[r2SCAN meta-GGA] Ni3Ge2 (R-3m), (0001) surface, 6.1 Å film: mean nearest-neighbour distance = 2.376 angstrom, z_max − z_min of the slab's atomic positions = 4.511 angstrom, shortest interatomic distance = 2.346 angstrom
[r2SCAN meta-GGA] rutile VO2 (P42/mnm), (101) surface, 7.2 Å film: mean nearest-neighbour distance = 1.754 angstrom, z_max − z_min of the slab's atomic positions = 6.255 angstrom, shortest interatomic distance = 1.668 angstrom
[r2SCAN meta-GGA] (10-10) Hf2VC3 surface (#164), film 10.9 angstroms in thickness: mean nearest-neighbour distance = 2.023 angstrom, z_max − z_min of the slab's atomic positions = 10.10 angstrom, shortest interatomic distance = 1.619 angstrom
[DFT (PBEsol)] YbIn3, (111) film, about 8 Å thick, with Sn for the outermost In (remark: doubtful): mean nearest-neighbour distance = 3.174 angstrom, geometric thickness (center to center of the outermost atoms) = 5.503 angstrom
[r2SCAN meta-GGA] (100) YCuBC surface (#129), film 7.1 angstroms in thickness: mean nearest-neighbour distance = 1.857 angstrom, z_max − z_min of the slab's atomic positions = 5.275 angstrom, shortest interatomic distance = 1.407 angstrom
[r2SCAN meta-GGA] (100) Ta3Mo surface (#11), film 10.6 angstroms in thickness: mean nearest-neighbour distance = 2.693 angstrom, z_max − z_min of the slab's atomic positions = 9.045 angstrom, shortest interatomic distance = 2.534 angstrom
[HSE06 hybrid DFT] (010) K2W2O7 surface (#14), film 20.6 angstroms in thickness: mean nearest-neighbour distance = 1.967 angstrom, z_max − z_min of the slab's atomic positions = 19.07 angstrom, shortest interatomic distance = 1.749 angstrom
[DFT (PBEsol)] PtSi, (101) film, approx. thickness 8 Å, Co instead of the outermost Pt: mean nearest-neighbour distance = 2.285 angstrom, geometric thickness (center to center of the outermost atoms) = 6.945 angstrom, substituent–host nearest-neighbor distance in the film = 2.166 angstrom
[DFT (PBEsol)] W6Fe7 (R-3m), (10-11) surface, 8.0 Å film: mean nearest-neighbour distance = 2.437 angstrom, z_max − z_min of the slab's atomic positions = 7.433 angstrom, shortest interatomic distance = 2.293 angstrom
[r2SCAN meta-GGA] (11-20) Y3Sb2S surface (#164), film 12.5 angstroms in thickness: mean nearest-neighbour distance = 2.881 angstrom, z_max − z_min of the slab's atomic positions = 11.17 angstrom, shortest interatomic distance = 2.713 angstrom
[HSE06 hybrid DFT] (100) Cd2Hg3Te5 surface (#44), film 6.9 angstroms in thickness: mean nearest-neighbour distance = 2.788 angstrom, z_max − z_min of the slab's atomic positions = 5.029 angstrom, shortest interatomic distance = 2.766 angstrom
[r2SCAN meta-GGA] Hf3VAl2C2 (P3m1), (11-20) surface, 6.3 Å film: mean nearest-neighbour distance = 2.234 angstrom, z_max − z_min of the slab's atomic positions = 4.871 angstrom, shortest interatomic distance = 1.905 angstrom
[r2SCAN meta-GGA] (100) CaCoSi surface (#129), film 17.4 angstroms in thickness: mean nearest-neighbour distance = 2.454 angstrom, z_max − z_min of the slab's atomic positions = 16.11 angstrom, shortest interatomic distance = 2.176 angstrom
[HSE06 hybrid DFT] (001) KTlCl4 surface (#88), film 15.1 angstroms in thickness: mean nearest-neighbour distance = 2.571 angstrom, z_max − z_min of the slab's atomic positions = 14.45 angstrom, shortest interatomic distance = 2.427 angstrom
[r2SCAN meta-GGA] (100) Hf3NbCN2 surface (#107), film 4.5 angstroms in thickness: mean nearest-neighbour distance = 2.193 angstrom, z_max − z_min of the slab's atomic positions = 2.665 angstrom, shortest interatomic distance = 2.151 angstrom
[r2SCAN meta-GGA] Ta3NbC2N2 (P-6m2), (11-20) surface, 6.0 Å film: mean nearest-neighbour distance = 2.089 angstrom, z_max − z_min of the slab's atomic positions = 4.397 angstrom, shortest interatomic distance = 2.012 angstrom
[r2SCAN meta-GGA] (10-10) Ba2YS3 surface (#164), film 14.4 angstroms in thickness: mean nearest-neighbour distance = 2.907 angstrom, z_max − z_min of the slab's atomic positions = 13.54 angstrom, shortest interatomic distance = 2.656 angstrom
[DFT (PBEsol)] YInBi2, (110) film, approx. thickness 9 Å, Sc instead of the outermost Y: mean nearest-neighbour distance = 3.118 angstrom, geometric thickness (center to center of the outermost atoms) = 5.933 angstrom, substituent–host nearest-neighbor distance in the film = 3.048 angstrom
[r2SCAN meta-GGA] (11-20) Ni3C surface (#182), film 9.0 angstroms in thickness: mean nearest-neighbour distance = 1.840 angstrom, z_max − z_min of the slab's atomic positions = 8.065 angstrom, shortest interatomic distance = 1.782 angstrom
[r2SCAN meta-GGA] (11-20) Zr2Pd3NiAl2 surface (#156), film 8.4 angstroms in thickness: mean nearest-neighbour distance = 2.539 angstrom, z_max − z_min of the slab's atomic positions = 6.366 angstrom, shortest interatomic distance = 2.367 angstrom
[r2SCAN meta-GGA] (001) TaNb5Mo6 surface (#71), film 6.8 angstroms in thickness: mean nearest-neighbour distance = 2.749 angstrom, z_max − z_min of the slab's atomic positions = 4.482 angstrom, shortest interatomic distance = 2.747 angstrom
[DFT (PBEsol)] PtGeSb (P21/c), (001) surface, 11.7 Å film: mean nearest-neighbour distance = 2.499 angstrom, z_max − z_min of the slab's atomic positions = 9.795 angstrom, shortest interatomic distance = 2.413 angstrom
[DFT (PBEsol)] ErZn, (110) film, approx. thickness 7 Å, Lu instead of the outermost Er: mean nearest-neighbour distance = 2.951 angstrom, geometric thickness (center to center of the outermost atoms) = 4.793 angstrom, substituent–host nearest-neighbor distance in the film = 2.932 angstrom
[DFT (PBEsol)] (010) Pd2Au3Sn2 surface (#12), film 8.7 angstroms in thickness: mean nearest-neighbour distance = 2.720 angstrom, z_max − z_min of the slab's atomic positions = 6.861 angstrom, shortest interatomic distance = 2.615 angstrom
[r2SCAN meta-GGA] (010) TaMoN surface (#8), film 7.3 angstroms in thickness: mean nearest-neighbour distance = 2.067 angstrom, z_max − z_min of the slab's atomic positions = 5.992 angstrom, shortest interatomic distance = 1.967 angstrom
[r2SCAN meta-GGA] (11-20) CsPo surface (#194), film 6.2 angstroms in thickness: mean nearest-neighbour distance = 3.504 angstrom, z_max − z_min of the slab's atomic positions = 4.126 angstrom, shortest interatomic distance = 3.223 angstrom
[r2SCAN meta-GGA] (0001) Ca2IrZn6 surface (#164), film 11.9 angstroms in thickness: mean nearest-neighbour distance = 2.668 angstrom, z_max − z_min of the slab's atomic positions = 10.01 angstrom, shortest interatomic distance = 2.528 angstrom
[HSE06 hybrid DFT] ZrS2 (P21/m), (100) surface, 4.8 Å film: mean nearest-neighbour distance = 2.523 angstrom, z_max − z_min of the slab's atomic positions = 2.727 angstrom, shortest interatomic distance = 2.523 angstrom
[r2SCAN meta-GGA] Ga2PAs (R-3m), (11-20) surface, 9.8 Å film: mean nearest-neighbour distance = 2.351 angstrom, z_max − z_min of the slab's atomic positions = 8.479 angstrom, shortest interatomic distance = 2.281 angstrom
[HSE06 hybrid DFT] Na2InGaSe4 (I-4), (100) surface, 16.8 Å film: mean nearest-neighbour distance = 2.536 angstrom, z_max − z_min of the slab's atomic positions = 16.42 angstrom, shortest interatomic distance = 2.310 angstrom
[r2SCAN+D3(BJ)] HfZrSSe3 (#8), sheet, 3-layer: mean nearest-neighbour distance = 2.608 angstrom, geometric thickness (center to center of the outermost atoms) = 15.47 angstrom, average layer spacing d_avg = 6.147 angstrom
[r2SCAN meta-GGA] (100) Y2GaSi2 surface (#71), film 6.0 angstroms in thickness: mean nearest-neighbour distance = 2.686 angstrom, z_max − z_min of the slab's atomic positions = 4.060 angstrom, shortest interatomic distance = 2.416 angstrom